First-principles data

hydroxylated α-cristobalite SiO2(101) with 4.9 single silanols per nm², reaction O-Hf(NEt2)3* → O-Hf(NEt2)(NEtCHMe)* + HNEt2 (hydrogen transfer between ligands; following O-H* + Hf(NEt2)4 → O-Hf(NEt2)3* + HNEt2; the grafted Hf is bonded to one O and one OH of the surface), A = 1.63 nm² per surface cell by HSE06-D3(BJ)//r²SCAN+rVV10 (remark: not checked against measurements; other bonds change too) -> ΔE‡_rev (adsorbed products) 0.76 eV, effective energy barrier including the desorption step (largest climb from any state to any later state) 1.84 eV
dissociation of adsorbed CH3O into HCHO* and H* on Al-terminated RuAl(100) by harmonic transition-state theory on rev-vdW-DF2 (remark: this method missed its lab check on barriers; a structure isn't fully relaxed) -> log10 of the forward rate constant in s⁻¹ at 200 °C -0.9, log10 of the forward rate constant in s⁻¹ at 300 °C 1.5, log10 of the forward rate constant in s⁻¹ at 400 °C 3.3, log10(k_rev/s⁻¹) at 300 °C, per site at unit coverages 5.7
gas-phase dissociative ionization e⁻ + WCp2H → WCpH⁺ + Cp + 2 e⁻ by r²SCAN-D4//ωB97X-D3(BJ) (remark: not checked against measurements) -> thermochemical threshold at 0 K 11.51 eV
Al–H bond scission of AlH* to Al* + H* over Ir(111) by harmonic transition-state theory on optB88-vdW//rev-vdW-DF2 (remark: the same calculation in rev-vdW-DF2 missed its lab check on barriers; an earlier saddle may be higher) -> log10 of the forward rate constant in s⁻¹ at 200 °C 10.8, log10 of the forward rate constant in s⁻¹ at 300 °C 11.2, log10 of the forward rate constant in s⁻¹ at 400 °C 11.4, log10(k_rev/s⁻¹) at 300 °C, per site at unit coverages 11.6
cubic zinc-blende GaN with 8.33% of the cations substituted by La, fully relaxed, single Ga44La4N48 SQS by r²SCAN+rVV10 (remark: not checked against measurements) -> lattice parameter a 4.575 angstrom
Mo(CO)6 on hydroxyl-covered monoclinic HfO2 (-111) with μ1-OH, bridging OH and H2O densities of 2.3, 2.3 and 2.3 nm⁻², respectively, non-dissociative adsorption, θ = 0.76 nm⁻² by rev-vdW-DF2//r²SCAN+rVV10 (remark: not checked against measurements) -> adsorption energy, negative when adsorption is favourable -0.48 eV
(N2)_i in amorphous In–Ga–Zn–O (In:Ga:Zn = 4:1:1), site beside a cavity, molecular N2 when q = 0, no metal–N bond at either end, n-type limit with EF at the CBM, vs. N2 gas by HSE06 (remark: a learned potential made the glass; not checked against measurements; without dispersion; one site in one model) -> E^f (q = 0) 0.83 eV
clean (111) surface of copper, reaction Ru(EtCp)2 → C14H17Ru* + H* (by C-H scission; Ru(EtCp)2 = bis(ethylcyclopentadienyl)ruthenium) at a full inhibitor layer of trichloro(propyl)silane (bound by Si(nPr)Cl3 → SiC3H7Cl2* + Cl*; 2.0 per nm²), less one molecule per cell,, surface cell area 1.48 nm², p = 10 Pa by transition-state theory on optB88-vdW//r²SCAN+rVV10 (remark: not checked against measurements; an unconfirmed saddle; the inhibitors move aside, over an unknown barrier; with estimated vibrations) -> Arrhenius activation energy referenced to the adsorbed state at 250 °C 1.15 eV, base-10 logarithm of the unimolecular rate constant from the adsorbed state in s⁻¹ at 250 °C 2.8, log10(k_−1/s⁻¹) for the reverse step at 250 °C 4.6, log10 of the reactive sticking coefficient at 250 °C -3.1
interstitial H in amorphous Ga-Zn oxide (Ga:Zn = 5:1), 174-atom sample no. 8 by HSE06 (relaxed in HSE06) + transition-state theory with r²SCAN prefactors (remark: a learned potential made the glass; the activation energy is too high, to judge by measurements) -> common logarithm of the defect's effective diffusion coefficient in cm² s⁻¹, 100 °C, EF = EC, trapping at charge -1 included -18.7, common logarithm of the defect's effective diffusion coefficient in cm² s⁻¹, 200 °C, EF = EC, trapping at charge -1 included -14.9, common logarithm of the defect's effective diffusion coefficient in cm² s⁻¹, 300 °C, EF = EC, trapping at charge -1 included -12.4, common logarithm of the defect's effective diffusion coefficient in cm² s⁻¹, 400 °C, EF = EC, trapping at charge -1 included -10.7
gas-phase reaction e + BiH → H⁺ + Bi + 2e by PBE0-D3(BJ)//ωB97X-D3(BJ) (remark: not checked against measurements) -> thermochemical threshold at 0 K 15.82 eV
the reaction Al(CH3CH(CH2)CH3)2(CH3)* → Al(CH3CH(CH2)CH3)(CH3)* + CH3CH(CH2)CH3* on Al-terminated γ-TiAl(110) by rev-vdW-DF2 -> Al-C bond length in the transition state (breaking bond) 2.63 angstrom, magnitude of the imaginary frequency at the transition state in the rigid-slab approximation 75 cm⁻¹, total net Bader charge of the adsorbed species in the TS geometry -1.24 e, zero-point vibrational energy correction to the forward reaction barrier -0.02 eV
C substituting for Si at the coincidence interface of C54 TiSi2(001) with Si-terminated 3C-SiC(111), one solute atom per 0.59 nm², matched at 3:7 surface cells, rotated by 10.7°, SiC strained by 1.6% and 1%, with a the shortest axis and c the longest by r2SCAN (remark: not checked against measurements; an idealized interface, with no sites tried inside the SiC) -> free-surface segregation energy (substitutional, bulk TiSi2 reference, solute on the TiSi2 fracture face, negative = binding) -2.89 eV